crystal, system, method, remark, dissociative chemisorption energy of H₂O with fragments on neighbouring sites at the r²SCAN level [eV]
CrB-type CoY, (010) face, DFT-r2SCAN, "on (010), O next to Y, H to Co and Y", -2.90